DFT results

According to r²SCAN, Sr3Mg4Pd4 (Immm) has a states at the Fermi level per eV per atom of its element (Sr 4d) of 0.48 and a states at the Fermi level per eV per atom of its element (Pd 4d) of 0.11. According to r²SCAN+rVV10, Y7P3 (P63mc) has a mean Bader charge (Y) of 0.96 e and a mean Bader charge (P) of -2.20 e. At the r²SCAN+U level, CsCoPdF6 (Imma) shows a calculated band gap of 0.8 eV. According to r²SCAN, Rh2Pt9Zn (P4/mmm) has a field gradient Vzz (Rh) of 0.73 ×10²¹ V/m², a field gradient's asymmetry (Rh) of 0.00, a field gradient Vzz (Zn) of -0.30 ×10²¹ V/m², a field gradient's asymmetry (Zn) of 0.00, a quadrupole coupling size (Zn) of 0.898 MHz and a highest NQR line (Zn) of 0.269 MHz. At the r²SCAN level, HgB4O6F2 (P-1) shows a mean Bader charge (Hg) of 1.29 e, a mean Bader charge (B) of 2.45 e, a mean Bader charge (O) of -1.57 e and a mean Bader charge (F) of -0.85 e. According to HSE, AcUZrS6 (P-31c) has a calculated band gap of 2.5 eV. At the r²SCAN level, CuAg4Au5 (P4/mmm) shows a resistivity times mean free path along worst axis of 11.8 ×10⁻¹⁶ Ω m². According to r²SCAN, La2Ni7Ga12 (P-6) has a volume of 15 Å³/atom.